Relaxed structures from a DFT study of interstitial F at the Ga core of the 30° Shockley partial in GaSb (F-43m)

They can include metastable forms and reference structures, such as a clean host or a free molecule. Learned potentials proposed many of the starting structures, and made any amorphous part.

The defect in the dipole's cell (FGa288Sb288, charge -1), relaxed in r2SCAN:
577
Lattice="23.1983 -21.2788 1.0439 21.9976 21.2788 -0.9209 0 0 17.3492" pbc="T T T"
Sb 13.521 10.177 -0.384
Ga 31.078 11.065 -0.314
Sb 18.612 6.634 -0.197
Sb 26.136 6.618 -0.167
Ga 21.123 7.508 -0.164
Ga 28.629 7.505 -0.224
Sb 21.091 10.164 -0.175
Sb 28.594 10.156 -0.227
Ga 23.598 11.044 -0.171
Ga 16.047 11.052 -0.245
Sb 16.074 13.716 -0.215
Ga 26.095 14.588 -0.164
Ga 18.68 3.981 -0.128
Ga 26.213 3.963 -0.112
Sb 23.596 13.701 -0.131
Ga 18.596 14.594 -0.139
Sb 26.123 17.244 -0.084
Ga 23.842 0.424 0.045
Sb 18.663 17.252 -0.049
Ga 21.182 18.15 -0.023
Sb 14.024 -0.483 0.147
Ga 16.468 0.448 0.055
Ga 14.04 -3.145 0.301
Ga 11.612 -6.828 0.5
Sb 11.631 -4.214 0.507
Sb 34.316 -3.925 0.459
Sb 9.081 -7.582 0.64
Ga 34.245 -6.581 0.565
Ga 6.61 -3.13 0.772
Sb 6.653 -0.452 0.933
Ga 36.813 -3.077 0.968
Ga 4.216 0.48 1.046
Sb 44.598 -0.461 1.183
Ga 42.12 0.442 1.248
Sb 4.569 3.121 1.304
Sb 36.944 -0.413 1.422
Ga 7.124 3.989 1.373
Sb 7.183 6.65 1.475
Ga 37.319 4.056 1.623
Sb 37.358 6.695 1.657
Ga 9.72 7.503 1.689
Sb 12.365 3.044 1.829
Sb 34.837 3.222 1.821
Ga 32.364 7.563 1.796
Sb 32.344 10.203 1.826
Ga 12.267 11.083 1.767
Ga 14.873 3.975 1.947
Sb 14.817 6.633 1.864
Sb 29.889 6.637 1.936
Sb 17.316 10.173 1.937
Sb 10.371 -0.674 2.002
Ga 29.958 3.982 1.99
Sb 22.381 6.621 2.014
Ga 17.336 7.515 1.956
Ga 24.883 7.5 2.003
Sb 24.847 10.155 1.994
Ga 27.344 11.038 1.95
Ga 19.832 11.05 1.992
Sb 19.845 13.708 2.033
Sb 27.334 13.689 1.985
Ga 22.354 14.594 2.05
Ga 27.644 0.421 2.142
Sb 19.949 3.088 2.064
Sb 27.475 3.08 2.059
Ga 22.453 3.966 2.073
Sb 22.405 17.251 2.139
Ga 24.91 18.151 2.113
Sb 25.145 -0.459 2.204
Sb 32.548 -0.405 2.158
Ga 20.105 0.439 2.237
Ga 22.765 -17.267 2.348
Sb 17.616 -0.451 2.285
Ga 12.74 0.437 2.259
Sb 20.263 -18.17 2.383
Sb 22.835 -14.612 2.427
Ga 25.346 -13.725 2.438
Ga 22.833 -6.642 2.434
Sb 22.771 -3.988 2.365
Sb 30.375 -3.975 2.44
Ga 17.757 -3.104 2.391
Ga 25.276 -3.114 2.357
Ga 17.85 -13.708 2.494
Sb 17.855 -11.059 2.519
Sb 25.373 -11.067 2.468
Ga 20.353 -10.177 2.47
Ga 27.888 -10.181 2.512
Sb 20.332 -7.524 2.453
Sb 27.886 -7.524 2.481
Ga 15.317 -6.662 2.533
Sb 15.276 -4.008 2.479
Ga 32.891 -3.034 2.481
Ga 30.404 -6.627 2.564
Ga 10.339 -3.263 2.613
Sb 32.946 -11.098 2.68
Ga 12.851 -10.221 2.66
Sb 12.837 -7.579 2.692
Ga 34.835 0.718 2.681
Sb 35.491 -7.527 2.765
Ga 7.827 -6.713 2.826
Sb 7.843 -4.07 2.887
Ga 38.02 -6.664 2.994
Ga 8.114 0.453 2.992
Sb 38.099 -4.005 3.107
Ga 40.634 -3.134 3.186
Sb 3.052 -0.459 3.219
Ga 0.579 0.454 3.287
Sb 40.898 -0.476 3.407
Ga 38.428 0.384 3.51
Sb 8.436 3.068 3.527
Sb 38.539 3.08 3.734
Ga 36.113 7.558 3.846
Ga 11.003 3.884 3.921
Sb 11 6.574 3.891
Ga 33.628 4.168 3.983
Sb 33.592 6.777 3.978
Ga 13.523 7.494 4.01
Sb 13.526 10.168 3.962
Ga 31.095 11.055 4.019
Sb 18.604 6.627 4.142
Ga 28.638 7.519 4.109
Sb 28.6 10.17 4.109
Ga 16.048 11.054 4.098
Sb 16.069 13.719 4.135
Sb 16.157 3.089 4.16
Sb 31.207 3.1 4.156
Ga 18.673 3.971 4.212
Ga 26.215 3.963 4.22
Sb 26.147 6.62 4.167
Ga 21.117 7.506 4.174
Sb 21.092 10.163 4.162
Ga 23.599 11.047 4.166
Sb 23.607 13.705 4.205
Ga 18.591 14.591 4.208
Ga 26.11 14.596 4.172
Ga 31.297 0.419 4.322
Sb 23.721 3.082 4.251
Sb 18.655 17.249 4.313
Sb 26.159 17.255 4.25
Ga 21.168 18.149 4.327
Sb 21.402 -0.453 4.391
Sb 28.826 -0.459 4.376
Ga 16.299 0.444 4.423
Ga 23.891 0.43 4.363
Sb 24 -18.161 4.51
Ga 26.521 -17.26 4.525
Ga 21.512 -3.105 4.522
Sb 13.797 -0.477 4.54
Ga 19.02 -17.276 4.572
Sb 19.086 -14.616 4.643
Sb 26.598 -14.604 4.611
Ga 21.585 -13.725 4.605
Sb 21.603 -11.067 4.635
Ga 24.109 -10.182 4.632
Sb 24.096 -7.526 4.612
Ga 19.079 -6.645 4.622
Ga 26.609 -6.646 4.634
Sb 19.02 -3.993 4.557
Sb 26.556 -3.992 4.551
Ga 14.011 -3.126 4.641
Ga 29.073 -3.109 4.571
Ga 29.123 -13.721 4.676
Sb 29.162 -11.057 4.696
Ga 16.607 -10.182 4.699
Sb 16.585 -7.533 4.687
Sb 14.121 -11.087 4.794
Ga 31.69 -10.174 4.82
Sb 31.71 -7.5 4.759
Ga 11.549 -6.652 4.846
Sb 34.251 -3.877 4.769
Ga 34.232 -6.557 4.881
Sb 11.524 -3.981 4.859
Sb 9.074 -7.575 4.977
Ga 6.67 -3.142 5.104
Sb 6.919 -0.476 5.21
Ga 34.92 0.702 5.191
Ga 36.811 -3.098 5.263
Ga 4.418 0.453 5.336
Sb 44.517 -0.46 5.556
Ga 42.038 0.446 5.639
Sb 4.597 3.111 5.63
Sb 37.197 -0.475 5.701
Ga 7.14 3.982 5.691
Sb 7.195 6.646 5.8
Ga 37.348 4.059 5.919
Sb 37.367 6.697 5.991
Ga 9.728 7.501 6.02
Sb 34.878 3.204 6.076
Ga 12.262 11.099 6.097
Sb 12.326 3.024 6.185
Sb 14.806 6.614 6.21
Ga 32.354 7.577 6.178
Sb 32.34 10.213 6.184
Ga 14.854 3.949 6.295
Ga 29.941 3.988 6.302
Sb 22.383 6.621 6.348
Sb 29.88 6.644 6.275
Ga 17.328 7.502 6.296
Ga 24.884 7.499 6.334
Sb 17.315 10.163 6.275
Sb 24.846 10.153 6.33
Ga 19.832 11.042 6.33
Ga 27.342 11.036 6.288
Sb 27.328 13.685 6.329
Sb 32.763 -0.38 6.419
Sb 19.954 3.089 6.399
Sb 27.462 3.082 6.399
Ga 22.455 3.968 6.408
Sb 19.85 13.7 6.368
Ga 22.359 14.592 6.383
Ga 24.922 18.157 6.44
Ga 20.13 0.44 6.531
Ga 27.589 0.425 6.535
Sb 22.418 17.25 6.47
Sb 17.649 -0.456 6.554
Sb 25.106 -0.46 6.569
Sb 20.249 -18.166 6.727
Ga 22.756 -17.265 6.691
Sb 22.772 -3.989 6.704
Ga 17.755 -3.109 6.712
Ga 25.278 -3.112 6.7
Sb 22.83 -14.609 6.768
Ga 17.858 -13.706 6.826
Ga 25.34 -13.715 6.778
Sb 25.374 -11.058 6.805
Ga 20.355 -10.176 6.81
Sb 20.331 -7.523 6.795
Sb 27.895 -7.513 6.82
Ga 22.833 -6.643 6.774
Sb 15.275 -4.012 6.797
Sb 30.39 -3.954 6.785
Ga 12.573 0.42 6.76
Sb 17.858 -11.056 6.859
Ga 27.893 -10.174 6.853
Ga 15.322 -6.665 6.858
Ga 30.418 -6.619 6.897
Ga 32.913 -3.022 6.863
Sb 32.949 -11.1 7.017
Ga 12.851 -10.224 6.961
Sb 12.84 -7.584 6.956
Sb 35.477 -7.502 7.094
Ga 10.309 -3.258 7.138
Ga 7.821 -6.724 7.17
Ga 38.007 -6.654 7.343
Sb 7.82 -4.085 7.26
Sb 38.049 -3.991 7.455
Ga 40.59 -3.121 7.528
Sb 3.11 -0.452 7.481
Ga 7.941 0.479 7.498
Ga 0.634 0.455 7.566
Sb 10.294 -0.667 7.75
Sb 40.776 -0.455 7.802
Ga 38.288 0.477 7.949
Sb 8.397 3.091 7.883
Sb 38.513 3.138 8.086
Sb 10.991 6.578 8.232
Ga 36.111 7.563 8.18
Ga 10.982 3.894 8.269
Ga 33.64 4.015 8.292
Sb 33.625 6.671 8.301
Ga 13.515 7.503 8.345
Sb 13.52 10.18 8.294
Ga 28.624 7.512 8.448
Sb 28.592 10.162 8.446
Ga 16.048 11.052 8.431
Ga 31.076 11.068 8.36
Sb 16.177 3.083 8.496
Sb 31.177 3.119 8.478
Ga 18.68 3.98 8.547
Sb 18.613 6.633 8.479
Sb 26.134 6.62 8.507
Ga 21.124 7.507 8.512
Sb 21.093 10.162 8.501
Ga 23.599 11.044 8.504
Sb 16.072 13.715 8.467
Sb 23.598 13.7 8.545
Ga 18.595 14.593 8.537
Ga 26.096 14.589 8.512
Ga 31.42 0.473 8.556
Sb 23.713 3.081 8.59
Ga 26.207 3.965 8.561
Sb 26.126 17.244 8.592
Sb 18.656 17.251 8.632
Sb 21.344 -0.453 8.74
Sb 28.922 -0.447 8.679
Ga 16.468 0.447 8.73
Ga 23.835 0.428 8.717
Ga 21.179 18.15 8.654
Sb 24.012 -18.161 8.839
Ga 26.532 -17.263 8.85
Sb 14.024 -0.483 8.821
Ga 19.019 -17.27 8.918
Sb 26.603 -14.607 8.939
Ga 21.582 -13.724 8.946
Sb 24.101 -7.524 8.948
Sb 19 -3.99 8.893
Sb 26.561 -3.984 8.889
Ga 21.492 -3.105 8.853
Ga 29.078 -3.099 8.914
Sb 19.081 -14.612 8.984
Ga 29.13 -13.733 9.007
Sb 21.606 -11.067 8.973
Sb 29.162 -11.067 9.032
Ga 16.594 -10.186 9.036
Ga 24.112 -10.18 8.971
Sb 16.568 -7.534 9.027
Ga 19.063 -6.644 8.96
Ga 26.614 -6.641 8.973
Ga 14.039 -3.145 8.976
Sb 14.097 -11.065 9.131
Sb 31.698 -7.503 9.102
Sb 34.223 -3.874 9.142
Ga 31.687 -10.179 9.156
Ga 11.612 -6.827 9.174
Ga 34.217 -6.559 9.223
Sb 11.63 -4.214 9.181
Sb 9.08 -7.58 9.314
Ga 6.613 -3.13 9.448
Ga 36.772 -3.046 9.621
Sb 6.653 -0.452 9.609
Ga 4.217 0.48 9.722
Sb 44.601 -0.461 9.859
Ga 42.124 0.442 9.927
Sb 4.569 3.121 9.979
Ga 7.125 3.989 10.047
Sb 36.946 -0.396 10.085
Sb 7.183 6.649 10.15
Ga 37.318 4.053 10.297
Sb 37.356 6.692 10.332
Ga 9.722 7.496 10.362
Ga 12.258 11.105 10.434
Sb 12.366 3.044 10.504
Sb 34.832 3.225 10.49
Sb 14.818 6.632 10.537
Ga 32.362 7.568 10.471
Sb 32.343 10.207 10.499
Ga 14.873 3.974 10.622
Sb 29.886 6.645 10.604
Ga 17.336 7.514 10.632
Sb 17.317 10.172 10.613
Ga 27.344 11.039 10.626
Sb 10.372 -0.674 10.677
Sb 19.949 3.088 10.739
Sb 27.466 3.083 10.732
Ga 22.452 3.966 10.749
Ga 29.946 3.992 10.666
Sb 22.381 6.62 10.689
Ga 24.882 7.501 10.678
Sb 24.847 10.155 10.669
Ga 19.833 11.05 10.667
Sb 19.845 13.708 10.708
Sb 27.335 13.69 10.66
Ga 22.355 14.593 10.724
Sb 32.53 -0.442 10.802
Ga 27.631 0.427 10.837
Sb 22.407 17.251 10.813
Ga 24.912 18.151 10.788
Sb 25.134 -0.456 10.875
Ga 12.741 0.437 10.934
Ga 20.104 0.439 10.912
Ga 22.765 -17.268 11.024
Sb 22.757 -3.991 11.029
Ga 25.254 -3.11 11.024
Sb 17.615 -0.452 10.96
Sb 20.263 -18.17 11.059
Sb 22.835 -14.612 11.102
Ga 25.345 -13.726 11.113
Sb 25.371 -11.068 11.143
Ga 20.351 -10.179 11.143
Sb 20.329 -7.526 11.125
Ga 22.83 -6.644 11.107
Sb 30.364 -3.977 11.122
Ga 17.757 -3.105 11.065
Ga 17.849 -13.71 11.168
Sb 17.854 -11.06 11.193
Ga 27.888 -10.186 11.19
Sb 27.882 -7.527 11.16
Ga 15.316 -6.662 11.207
Ga 30.399 -6.636 11.244
Sb 15.275 -4.008 11.153
Ga 12.851 -10.221 11.334
Ga 10.34 -3.263 11.289
Ga 32.887 -3.06 11.27
Ga 34.82 0.713 11.322
Sb 32.948 -11.105 11.352
Sb 12.837 -7.578 11.367
Sb 35.472 -7.494 11.435
Ga 7.828 -6.713 11.502
Sb 7.845 -4.07 11.562
Ga 38.007 -6.652 11.666
Ga 8.115 0.453 11.667
Sb 38.046 -3.992 11.775
Ga 40.599 -3.134 11.854
Sb 3.053 -0.459 11.895
Ga 0.579 0.453 11.963
Sb 40.89 -0.478 12.08
Ga 38.422 0.384 12.191
Sb 8.436 3.068 12.202
Sb 38.536 3.08 12.411
Ga 36.113 7.558 12.52
Ga 11.003 3.885 12.596
Sb 11 6.574 12.566
Sb 13.522 10.176 12.627
Ga 33.625 4.171 12.653
Sb 33.591 6.78 12.65
Ga 13.521 7.499 12.679
Ga 31.096 11.055 12.696
Sb 16.157 3.088 12.834
Sb 31.198 3.115 12.817
Sb 18.605 6.626 12.817
Sb 26.146 6.622 12.842
Ga 28.638 7.519 12.784
Sb 21.092 10.162 12.837
Sb 28.6 10.17 12.783
Ga 23.599 11.046 12.842
Ga 16.044 11.06 12.768
Sb 16.062 13.726 12.804
Ga 26.11 14.595 12.847
Sb 23.721 3.082 12.927
Ga 18.674 3.97 12.889
Ga 26.213 3.965 12.899
Ga 21.117 7.505 12.851
Sb 23.608 13.705 12.879
Ga 18.586 14.594 12.879
Sb 26.16 17.254 12.925
Ga 23.889 0.43 13.042
Ga 31.272 0.442 12.953
Sb 18.646 17.252 12.974
Ga 21.162 18.149 12.994
Sb 21.4 -0.453 13.066
Sb 28.812 -0.464 13.054
Ga 16.3 0.443 13.099
Sb 23.999 -18.163 13.186
Ga 19.017 -17.276 13.246
Ga 26.521 -17.263 13.199
Sb 19.02 -3.993 13.231
Sb 26.505 -4.002 13.213
Ga 21.511 -3.106 13.196
Ga 29.003 -3.123 13.219
Sb 13.797 -0.477 13.216
Sb 19.083 -14.618 13.318
Sb 26.596 -14.607 13.286
Ga 21.581 -13.728 13.279
Sb 21.598 -11.071 13.309
Ga 24.103 -10.188 13.306
Sb 24.086 -7.533 13.286
Ga 26.596 -6.656 13.311
Ga 19.079 -6.646 13.297
Ga 14.013 -3.126 13.317
Ga 29.12 -13.726 13.351
Sb 29.158 -11.064 13.373
Ga 16.606 -10.182 13.373
Sb 16.585 -7.533 13.361
Sb 31.711 -7.518 13.429
Sb 14.121 -11.087 13.468
Ga 31.689 -10.187 13.49
Ga 11.55 -6.652 13.521
Sb 11.526 -3.981 13.535
Ga 34.219 -6.523 13.561
Sb 34.166 -3.842 13.582
Sb 9.075 -7.575 13.652
Ga 6.671 -3.143 13.779
Ga 34.903 0.718 13.828
Ga 36.761 -3.094 13.946
Sb 6.92 -0.476 13.884
Ga 4.419 0.453 14.012
Sb 44.511 -0.461 14.231
Ga 42.03 0.443 14.314
Sb 4.597 3.11 14.305
Sb 37.17 -0.469 14.37
Ga 7.139 3.982 14.366
Sb 7.195 6.645 14.475
Ga 37.346 4.066 14.594
Sb 34.878 3.209 14.743
Sb 37.368 6.702 14.667
Ga 9.727 7.502 14.695
Ga 12.263 11.099 14.766
Sb 12.326 3.025 14.861
Sb 14.804 6.617 14.88
Sb 29.882 6.642 14.947
Ga 32.357 7.573 14.857
Sb 17.313 10.165 14.946
Sb 32.342 10.21 14.86
Sb 32.749 -0.328 15.013
Ga 14.853 3.951 14.967
Ga 29.946 3.988 14.984
Sb 22.384 6.621 15.024
Ga 17.326 7.505 14.969
Ga 24.885 7.499 15.011
Sb 24.846 10.153 15.005
Ga 19.83 11.044 15.002
Ga 27.343 11.033 14.965
Sb 19.848 13.702 15.039
Sb 27.329 13.683 15.004
Sb 19.956 3.088 15.075
Sb 27.464 3.083 15.072
Ga 22.458 3.966 15.086
Ga 22.358 14.592 15.056
Sb 22.415 17.25 15.138
Ga 24.92 18.156 15.111
Sb 17.651 -0.456 15.23
Sb 25.108 -0.463 15.244
Ga 20.132 0.439 15.209
Ga 27.59 0.427 15.224
Sb 20.244 -18.17 15.401
Ga 22.751 -17.27 15.366
Sb 22.823 -14.616 15.442
Sb 22.767 -3.99 15.38
Sb 30.288 -4.036 15.374
Ga 17.76 -3.109 15.39
Ga 25.271 -3.117 15.389
Ga 12.573 0.421 15.435
Ga 17.858 -13.703 15.501
Ga 25.332 -13.727 15.453
Sb 17.858 -11.055 15.534
Sb 25.36 -11.073 15.48
Ga 20.355 -10.176 15.485
Ga 27.875 -10.196 15.529
Sb 20.329 -7.524 15.47
Sb 27.867 -7.544 15.498
Ga 15.323 -6.665 15.533
Ga 22.83 -6.643 15.452
Sb 15.279 -4.012 15.473
Ga 12.852 -10.224 15.636
Sb 12.841 -7.584 15.632
Ga 30.385 -6.67 15.551
Sb 32.948 -11.099 15.693
Ga 32.702 -2.915 15.737
Sb 35.475 -7.506 15.761
Ga 7.822 -6.725 15.846
Ga 10.309 -3.259 15.813
Sb 7.82 -4.085 15.935
Ga 38.003 -6.647 16.014
Sb 38.056 -3.983 16.118
Ga 40.594 -3.119 16.195
Sb 3.109 -0.452 16.155
Ga 0.632 0.454 16.239
Ga 7.942 0.48 16.173
Sb 10.294 -0.667 16.425
Sb 40.762 -0.454 16.475
Ga 38.267 0.474 16.624
Sb 8.397 3.091 16.559
Sb 38.507 3.136 16.761
Ga 10.981 3.897 16.945
Sb 10.989 6.581 16.908
Ga 36.11 7.564 16.856
Ga 33.629 4.001 16.967
Sb 33.628 6.662 16.978
Ga 13.515 7.502 17.018
Ga 31.449 0.432 17.226
Sb 16.176 3.085 17.17
Sb 31.172 3.101 17.153
F 31.784 -2.238 17.314
Sb 28.937 -0.457 17.345
Sb 23.718 3.079 17.267
Sb 21.349 -0.454 17.417
Sb 24.011 -18.163 17.513
Ga 26.531 -17.264 17.525
Ga 21.5 -3.106 17.536
Ga 29.113 -3.113 17.549
Ga 19.013 -17.273 17.592
Sb 26.603 -14.608 17.613
Ga 21.579 -13.727 17.621
Sb 21.603 -11.069 17.649
Ga 24.108 -10.183 17.647
Sb 24.098 -7.528 17.625
Ga 19.064 -6.644 17.637
Ga 26.605 -6.633 17.649
Sb 19.005 -3.989 17.572
Sb 26.568 -3.98 17.569
Sb 19.078 -14.614 17.659
Ga 29.129 -13.733 17.682
Sb 29.163 -11.068 17.706
Ga 16.595 -10.186 17.712
Sb 16.569 -7.534 17.703
Sb 14.098 -11.065 17.806
Ga 31.686 -10.167 17.83
Sb 31.704 -7.493 17.769
